Calculated properties

- bilayer of H-WSeTe (Se-W-Te from the bottom) on H-WSeTe (Te-W-Se from the bottom) in AbA BcB stacking, site letters run upward through the stack, cations lowercase and anions uppercase: HSE06-D3(BJ) on r2SCAN+rVV10 geometries (remark: not checked against measurements) electrostatic potential of the top vacuum region relative to the bottom one -61.7 mV
- HfZrO4 (Pc), Si on Hf's site, net spin 1 μB at charge -1 and 0 μB at charge -2: HSE06 configuration-coordinate difference ΔQ between the q = -1 and q = -2 equilibrium geometries 2.29 amu^½ Å, maximum atomic displacement between charge states -1 and -2 0.17 Å
- titanium disilicide (Fddd, no. 70), unsupported (111) film with a thickness of 0.87 nm, made, a < b < c setting, 14 atomic layers, Si-terminated on both faces with the cut 0.28 Å above the next Si layer, ordered Cl adlayer of 4.4 atoms/nm² on the top face: PBEsol on rescaled r2SCAN geometries DOS at E$_{F}$ per conductor atom 0.467 states/(eV atom)
- 4H-silicon carbide (P6$_{3}$mc, no. 186), Sc incorporated on the Si sublattice, 4H polytype, charge 0, spin 1/2, on the quasi-cubic site of Si, about Cs symmetry, nucleus: Si with 4 C at 1.86 to 1.89 Å, 4.5 Å from the atom with the most spin, mean of 2 alike: r2SCAN on HSE06 geometries (remark: rough, as it's sensitive to the k-mesh; the isotropic part lacks core polarization) ²⁹Si isotropic hyperfine coupling constant 0.71 MHz, anisotropic ²⁹Si hyperfine constant b (A∥ = a + 2b) -2.42 MHz
- isolated gold adatom on the (111) surface of silver subjected to 1.5% tensile biaxial strain: RPBE (remark: not checked against measurements) E$_{a}$ for hopping along the fast-diffusion direction 0.083 eV
- α-aluminum oxide, C incorporated on the O sublattice, μ$_{tot}$(q = +3) = 1 μB, μ$_{tot}$(q = +2) = 0 μB: HISS (remark: it has rearranged away from the named sites; such barriers missed their lab check, and real ones can be far lower) ΔE$_{b}$ for hole capture, q = +2 (classical, from potential energy curves along the configuration coordinate) 0.19 eV, activation barrier for capture of a hole at charge +2, Marcus model 0.18 eV
- α-cristobalite SiO2(101) with 4.9 single silanols per nm², band of the O-H stretch of hydrogen-bonded OH bonded to Si (one mode per cell) at the reacting site after the step O-MoCl3(OH)* + H2O → O-MoCl2(OH)2* + HCl (earlier: MoCl5 binds at O-H and loses Cl as HCl, then H2O replaces the grafted group's Cl with OH, releasing HCl), 1.6 nm² cell: PBEsol (remark: the product may have lower forms) average length of the stretching bonds 0.992 Å
- AlN(10$\bar{1}$0) fully covered with Al–NH$_{2}$ and N–H groups (one adsorbate per top-layer Al or N), gain peak (mostly the symmetric N-H stretch of weakly hydrogen-bonded NH2 bonded to Al; the lower in wavenumber of 2 such) in the infrared difference spectrum (after less before, reacting groups only, field normal to the surface, 20 cm-1 line width) of the step N-H* + MoO2Cl2 → N-MoO2Cl* + HCl, A$_{cell}$ = 0.9 nm²: r2SCAN+rVV10 (remark: not checked against measurements; the product may have lower forms) gain in integrated IR intensity per cell, taken as that of one line of matching height 3.4 km/mol
- polar orthorhombic HfO$_{2}$ (space group Pca2_1) with 3.12% of the cations replaced by Y and 3.12% by P, mechanically free, single SQS configuration Hf$_{30}$YPO$_{64}$, uniform polarization flip, spacer layers turn polar and polar layers turn into spacers: HSE06 on r2SCAN+rVV10 geometries (remark: another path to the same state is lower) calculated VBM–CBM gap (at the transition state) 5.92 eV
- gas-phase dissociative ionization e⁻ + Si(CH2SiMe3)F3 → Si(CH2SiMe3)F2⁺ (rearranged) + F + 2 e⁻: CCSD(T)//ωB97X-D3(BJ) (remark: not checked against measurements) thermochemical threshold E$_{th}$(0 K) 12.68 eV
- CH$_{3}$ on Si-precovered (15.6 nm⁻²), Si-terminated NiSi$_{2}$(111), lateral cell area: 1.15 nm²: rev-vdW-DF2 (remark: the surface itself rearranges; the layer rearranges into a lower form than its reference) smallest bond length between C of the adsorbate and Si of the surface 1.89 Å, C–H bond length in the adsorbate 1.10 Å
- amorphous InGaZnO_x (In/Ga/Zn molar ratio 5/1/3), O atom (bonded to 2 In and 1 Ga; to 3 In and 1 Ga without the defect; 3.85 Å from the defect) at interstitial H (charge +1; as a hydroxyl; nearest metals In at 2.5 Å, Ga at 2.5 Å, Zn at 2.9 Å, In at 2.9 Å and In at 3.1 Å): r2SCAN (remark: such values missed their lab check; a learned potential made the glass; includes a lasting rearrangement of the glass) ¹⁷O quadrupole coupling constant (C_Q) 3.60 MHz, EFG asymmetry parameter η 0.53
- interstitial B at the coincidence interface of Si-terminated CoSi2(111) with N-terminated wurtzite AlN(000-1), one solute atom per 1.10 nm², matched at 9:13 surface cells, rotated by 13.9°, AlN strained by 0.7% and 0.7%: r2SCAN (remark: this method missed its lab check; an idealized interface, with no sites tried inside the AlN; it's nearly two separate defects in one place; may depend strongly on the coverage; on the faces it's nearly two separate defects; the conductor would break within itself first) Rice-Wang strengthening energy per solute atom (positive = strengthening, negative = embrittling), solute remaining on the CoSi$_{2}$ surface 0.01 eV, W$_{sep}$(segregated) − W$_{sep}$(clean) per unit area, solute on the CoSi$_{2}$ fracture surface 0.00 J/m^2
- diamond cubic silicon, pair made of substitutional Ga and substitutional Ga, μ$_{tot}$(q = -1) = 1 μB, μ$_{tot}$(q = -2) = 0 μB: DD-r2SCAN + one-dimensional multiphonon theory with HSE06 coupling (remark: the pair isn't bound at some charges; other routes probably dominate; such values missed their lab check badly, and real capture can be far faster) electron trapping cross-section at room temperature, direct multiphonon mechanism, trap charge -1 before capture 1.5e-19 cm²
- F-terminated Ge(100)-(2×1) (one F per dimer atom), etch step (*Ge)2GeF2 + H(g) → (*Ge)GeHF2 + *Ge• (H• breaking the Ge-Ge back bond; once the site has reacted with 1 F2), 1.28 nm² slab model: RPBE//r2SCAN+rVV10 (remark: not checked against measurements) reaction energy ΔE$_{r}$ (product relative to isolated reactants) -1.26 eV, ΔE$_{rxn}$ (separated reactants → product, best site found) -1.40 eV
- clean Cu(110) surface after addition of 5.6 N/nm², recoil ejection of N from the surface, single recoil event of 5.747 eV, outermost N knocked outward at 0° to the surface normal, 4 N-Cu bonds to the substrate, 0.72 nm² supercell at 0 K: r2SCAN molecular dynamics magnetization integrated over the atomic spheres of the N at 104.04 fs 1.90 μB
- indium gallium zinc oxide (R3m, no. 160), Mg incorporated on the Ga sublattice, ordered approximant, net defect charge -1 e: HSE06 (partly with r2SCAN force constants) + T-matrix (remark: not checked against measurements; the defect's scattering is probably a little low; a charged defect's resonance can depend on the cell's size; the real, disordered material conducts heat much less well) first (lowest) phonon-scattering resonance frequency, from phase shifts, whether sharp or broad 2.7 THz
- F on O's site in amorphous Ga-Zn oxide (Ga:Zn = 1:1), at an O site originally bonded to Ga at 1.83 Å, Ga at 1.88 Å, Zn at 1.99 Å: DD-PBE0 (remark: a learned potential made the glass; not checked against measurements; one site in one model) Fermi level, counted upwards from the conduction band minimum, at which the ion takes two electrons and parts into a neutral O vacancy and a distant ion (charge +1) -0.28 eV
- amorphous SiOCN with 11 at.% H (Si$_{40}$O$_{40}$N$_{18}$C$_{10}$H$_{14}$ model), one Ne atom, at one cell's bottleneck, in a ring of 8 Si, 2 C, 1 N and 5 O atoms, centred 2.07 Å from the nearest atom of the undisturbed glass, closest contact Ne to H 2.28 Å: r2SCAN+rVV10 (remark: not checked against measurements; the glass is a bond-switching model) energy barrier for permeation from the gas phase to the highest saddle point on the most favourable path through the glass 0.35 eV, E$_{a}$ for diffusion (highest transition state on the easiest route through the glass vs. the most stable site) 0.50 eV, zero-point contribution to the permeation barrier 0.02 eV
- I-transfer step from adsorbed SiH$_{2}$I$_{2}$ to the Mo(111) surface, SiH$_{2}$I$_{2}$* → SiH$_{2}$I* + I*: r2SCAN+rVV10//rev-vdW-DF2 (remark: the same calculation in rev-vdW-DF2 missed its lab check; it probably has a faster way to split; the saddle is mainly another motion than the bond's breaking; a reactant or product has no intact minimum; further bonds break past the saddle) forward activation barrier from the adsorbed reactant 0.01 eV, apparent activation barrier, referenced to the gas-phase reactant -1.36 eV
- rhombohedral molybdenum disulphide, Rh incorporated on the Mo sublattice: r2SCAN+rVV10 (remark: the spin is unsure) number of unpaired electrons per defect of charge -2 1, Rh local moment for q = -2 (PAW sphere) 0.16 μB
- H interstitial in amorphous In-Si-O (In:Si = 5:1), q = +1, O–H group with O–In = 2.16, 2.17, 2.45 Å and H···O = 1.78 Å to the next O: r2SCAN (remark: a learned potential made the glass; this method's wavenumbers just missed their lab check) harmonic O–H stretch wavenumber 3292 cm-1, O–H distance 0.988 Å, Bader atomic charge of H 0.61 e
- parallel bilayer of MoSi2N4 in AbBcBbA AbBcBbA stacking, under 1 GPa of vertical compressive stress, atomic planes lettered upward, capitals mark anions: LDA (remark: not checked against measurements) energy (enthalpy) relative to AbBcBbA BcCaCcB stacking 66.16 meV per unit cell, spacing of the atomic planes bounding the van der Waals gap 3.394 Å
- sinoite (disilicon dinitride oxide), O antisite on the N site, μ$_{tot}$(q = -1) = 0 μB, μ$_{tot}$(q = -2) = 1 μB, q = -1 in a metastable atomic configuration: DD-r2SCAN (remark: one charge is never the lowest (negative U)) configuration-coordinate difference ΔQ between the q = -1 and q = -2 equilibrium geometries 4.83 amu^½ Å, maximum atomic displacement between charge states -1 and -2 0.47 Å